Computed values

Compound  Space group  System  Theory  Result  experiment
tetragonal Ti2Ge  No. 140  -  r2SCAN+SOC  electronic density of states near the Fermi level (within about 0.2 eV) 0.463 states/eV per atom  -
alpha-rhombohedral B  -  external pressure of 2.5 GPa  DFT (r2SCAN)  single-crystal elastic constant C33 645.5 GPa; single-crystal elastic constant C44 223.6 GPa; polycrystalline Poisson's ratio ν (Hill average) 0.138; longitudinal sound speed in the polycrystalline material 14.27 km s⁻¹; shear sound speed (polycrystalline) 9.249 km s⁻¹; θD from the mean sound velocity 1568 K  B (phase not stated) at ambient pressure: Poisson's ratio = 0.089, longitudinal speed of sound = 14.2 km/s (ceramic, ultrasonic velocity), transverse speed of sound = 9 km/s; B (β-rhombohedral, R-3m) at ambient pressure: Debye temperature = 1220 K (100 K)